Simulation summary

Compound & Space group & Functional & Result \\
\hline
BaCdI$_4$ & #88 & HSE & calculated minimum direct energy gap 3.60 eV \\
PbIF & Pnma & r²SCAN & electronic contribution to the dielectric constant from r2SCAN 5.34 \\
PtSnBr$_6$Cl$_2$ & #1 & vdW-DF-cx & cell volume per atom 29.0 Å^3/atom \\
TlPO$_4$ & #63 & HSE & calculated electronic band gap 2.57 eV \\
CuCrF$_6$ & #17 & r2SCAN+U & magnetic moment 0.00 μB/atom \\
NbVF$_6$ & #148 & r2SCAN+rVV10 & magnetic moment 0.50 μB/atom \\
Ta$_4$CoRu$_3$ & #229 & r²SCAN & magnetic moment 0.39 μB/atom \\
Rh$_2$Se$_3$ & #60 & r2SCAN+rVV10 & volumetric mass density 8.11 g/cc; cohesive energy E$_c$ 4.47 eV per atom; electronic DOS g(E$_F$) 0.064 per eV per atom \\
Zn$_2$AlGe$_2$As$_5$ & #5 & r²SCAN & calculated electronic band gap 0.84 eV \\
HgSbO$_3$ & #162 & r2SCAN+rVV10 & calculated electronic band gap 1.31 eV \\
PtS & #84 & r2SCAN+rVV10 & magnetic moment 0.00 μB/atom \\
HoAu$_2$Si$_2$ & #139 & r²SCAN & volumetric mass density 11.23 g/cc; energy above the convex hull of competing phases 11 meV/atom; electronic DOS g(E$_F$) 0.23 per eV per atom \\
NbTcS2Br2 & Imm2 & r²SCAN & magnetic moment 0.00 μB/atom \\
LiMgVO$_4$ & #63 & GGA-PBE & magnetic moment 0.00 μB/atom \\
La$_2$Ir$_2$Zn & #71 & r²SCAN & magnetic moment 0.00 μB/atom \\
CsNbTe$_3$ & #186 & GGA-PBE & magnetic moment 0.00 μB/atom \\